First-principles data

| formula | system | method | remark | energy relative to the polar o-phase (Pca2_1) film [meV per formula unit] |
|---|---|---|---|---|
| P21/c Hf₀.₅Zr₀.₅O₂ with 3.12% of the cations replaced by Ca, charge-balanced by O vacancies at 1.56% site concentration | epitaxially strained to the (111) plane of the polar phase at +3% biaxial strain, in its own lowest-energy orientation, single Zr₁₆Hf₁₅CaO₆₃ SQS | r2SCAN+rVV10 | not checked against measurements | -41.5 |